Computed values

* amorphous In-Ga-Zn-O (In:Ga:Zn = 2:3:1), Ga atom (bonded to 4 O; 3.82 Å from the defect) at an O vacancy (charge 0; the missing O was bonded to 2 In and 2 Ga; nearest metals In at 1.9 Å, Ga at 1.9 Å, Ga at 2.4 Å, In at 2.4 Å and In at 3.6 Å): LAK on r²SCAN geometries (remark: such values missed their lab check; a learned potential made the glass) ⁷¹Ga C_Q -12.2 MHz